Relaxed structures from a DFT study of the gas-phase ligand exchange SnCl2 + SiH2I2 → SnClI + SiH2ClI

They can include metastable forms and fragments. Learned potentials proposed many of the starting structures.

The products' complex (2 Cl, 2 H, 2 I, 1 Si and 1 Sn atoms, singlet), relaxed in ωB97X-D3(BJ):
8
pbc="F F F"
Sn 0.996 0.3 -2.167
Cl 3.304 0.85 -1.991
Cl -2.312 -0.04 -0.501
I 0.741 1.488 0.714
Si -1.185 0.076 1.19
H -1.958 0.759 2.244
H -0.702 -1.254 1.585
I 1.117 -2.179 -1.076

The reactants' complex (2 Cl, 2 H, 2 I, 1 Si and 1 Sn atoms, singlet), relaxed in ωB97X-D3(BJ):
8
pbc="F F F"
Sn -1.194 2.089 1.391
Cl 1.057 1.781 2.087
Cl -0.719 2.135 -0.961
I -1.465 -0.956 1.069
Si 0.268 -0.997 -0.676
H 1.32 -0.057 -0.273
H -0.393 -0.745 -1.963
I 1.127 -3.248 -0.673
